Computed values

crystal & symmetry & functional & formation energy [eV per atom] \\
\hline
NaLiBiSbSe$_4$ & P2/m, no. 10 & r2SCAN+rVV10 & -0.77 \\